Computed values

SevenNet-l3i5 (machine-learned potential) run on Ga2Al5Sb7 (R3m), +2% biaxial strain in the (0001) plane finished: strain-induced change in total energy = 5.445 meV/atom, average in-plane stress (tensile positive) = 1.441 GPa
r2SCAN run on AlCuSiTe4 (I-4), -3% (001) biaxial strain, out-of-plane dimension fixed finished: strain-induced change in total energy = 13.70 meV/atom, average in-plane stress (tensile positive) = -2.586 GPa
PBEsol run on AuCu (Pm-3m), +2.4% biaxial strain in the (001) plane (remark: doubtful: the k-mesh, or the interpolation on it, may be too coarse) finished: strain-induced change in total energy = -1.078 meV/atom
SevenNet-0 (machine-learned potential) run on Co2Fe5Pd (I-4m2), +1.5% (001) biaxial strain, out-of-plane dimension fixed (remark: doubtful: it relaxed to a cell whose proportions differ from the given one's by over 8%) finished: strain-induced change in total energy = 5.752 meV/atom, average in-plane stress (tensile positive) = 5.095 GPa
PET-OMat-S (machine-learned potential) run on In5LaMn (P4/mmm), (100)-plane biaxial strain: +0.5% finished: strain-induced change in total energy = 0.429 meV/atom, average in-plane stress (tensile positive) = 0.526 GPa
PET-OMAD-S (machine-learned potential) run on TaZn7 (Fm-3m), uniaxially strained by +3% along [111] finished: strain-induced change in total energy = 5.673 meV/atom, uniaxial stress (+ tensile, − compressive) = 4.105 GPa
MACE-MPA-0 (machine-learned potential) run on Co2PuSi2 (Fmmm), uniaxially strained by +0.75% along [100] finished: strain-induced change in total energy = 0.412 meV/atom, uniaxial stress (+ tensile, − compressive) = 1.163 GPa
PBEsol run on tetragonal CaTiO3 (I4/mcm), +1.5% uniaxial strain along [110] finished: strain-induced change in total energy = 2.148 meV/atom, uniaxial stress (+ tensile, − compressive) = 4.091 GPa